Calculated properties

Task: estimate the r2SCAN meta-GGA result for Rb$_{2}$LiInF$_{6}$ in No. 225.
Answer: volumetric mass density 4.59 g/cm^3, formation energy ΔE$_{cp}$ relative to the most competing phases -24 meV atom⁻¹ and cohesive energy (E$_{coh}$) 4.10 eV atom⁻¹

Task: estimate the r2SCAN+U result for CrNbF$_{6}$ in No. 139.
Answer: volumetric mass density 3.12 g/cm^3 and formation energy ΔE$_{cp}$ relative to the most competing phases 41 meV atom⁻¹

Task: estimate the r2SCAN meta-GGA result for Eu3BN3 in P4/mmm.
Answer: volumetric mass density 7.58 g/cm^3, formation energy ΔE$_{cp}$ relative to the most competing phases -40 meV atom⁻¹, cohesive energy (E$_{coh}$) 5.12 eV atom⁻¹ and DOS(E$_{F}$) 0.33 per eV per atom

Task: estimate the r2SCAN+U result for double perovskite Ba$_{2}$NiOsO$_{6}$.
Answer: volumetric mass density 7.88 g/cm^3, formation energy ΔE$_{cp}$ relative to the most competing phases -28 meV atom⁻¹ and DOS(E$_{F}$) 0.60 per eV per atom

Q: What does r2SCAN+U give for MnW$_{2}$O$_{7}$ in No. 148?
A: The volumetric mass density is 4.42 g/cm^3 and the formation energy ΔE$_{cp}$ relative to the most competing phases is 111 meV atom⁻¹.

Task: estimate the r2SCAN meta-GGA result for K$_{2}$Ga$_{2}$GeAs$_{4}$ in No. 72.
Answer: volumetric mass density 4.06 g/cm^3, formation energy ΔE$_{cp}$ relative to the most competing phases 32 meV atom⁻¹ and cohesive energy (E$_{coh}$) 2.99 eV atom⁻¹

Task: estimate the r2SCAN+U+rVV10 result for CrSbO$_{4}$ in No. 109.
Answer: volumetric mass density 6.12 g/cm^3 and formation energy ΔE$_{cp}$ relative to the most competing phases -118 meV atom⁻¹

Q: What does DFT (PBE) give for BaO in Cmcm?
A: The volumetric mass density is 5.09 g/cm^3 and the cohesive energy (E$_{coh}$) is 4.93 eV atom⁻¹.
As measured, BaO (Fm-3m) has a cohesive energy of 5.0837 eV per atom (0 K). As measured, BaO (halite, Fm-3m) has a density of 6.09 g/cm³ (calculated from molar volume).

Q: What does r2SCAN meta-GGA give for Cs$_{2}$Sn$_{2}$Te$_{3}$ in No. 199?
A: The volumetric mass density is 3.70 g/cm^3 and the formation energy ΔE$_{cp}$ relative to the most competing phases is 99 meV atom⁻¹.

Task: estimate the HSE06 hybrid DFT result for Li$_{4}$Cr$_{3}$MoO$_{8}$ in No. 166.
Answer: volumetric mass density 4.70 g/cm^3 and formation energy ΔE$_{cp}$ relative to the most competing phases 45 meV atom⁻¹

Task: estimate the DFT (PBE) result for YInO$_{2}$ in No. 194.
Answer: volumetric mass density 5.80 g/cm^3, formation energy ΔE$_{cp}$ relative to the most competing phases 249 meV atom⁻¹ and cohesive energy (E$_{coh}$) 5.50 eV atom⁻¹

Task: estimate the r2SCAN meta-GGA result for CaEu2WO6 in C2/m.
Answer: volumetric mass density 7.58 g/cm^3, formation energy ΔE$_{cp}$ relative to the most competing phases 18 meV atom⁻¹ and cohesive energy (E$_{coh}$) 6.18 eV atom⁻¹